crystal, system, method, remark, result
α-quartz SiO₂, "nearest-neighbor N_O–V_O pair, ground-state configuration in each charge state", DD-r2SCAN, not checked against measurements, "trace of the relaxation volume tensor for q = -1, EF at the VBM -1.5 Å³; trace of the relaxation volume tensor for q = -1, EF at the CBM -22.2 Å³; slope of defect formation energy vs. (001) biaxial tensile strain, charge state -1, Fermi level at VBM -8 meV/%; dE_f/dε for uniaxial stress ∥ [100] (ε > 0 in tension, q = -1, EF = E_VBM, min. over orientations) -27 meV/%; max. dE_f/dε over orientations (uniaxial stress ∥ [100], tensile ε > 0, q = -1, EF = E_VBM) 28 meV/%"
TiCl4 adsorbed on bare anatase TiO2(101), "coverage 0.86 per nm², intact", RPA+rSE@PBEsol//r2SCAN+rVV10, not checked against measurements, "energy of adsorption, negative when adsorption is favorable -2.50 eV"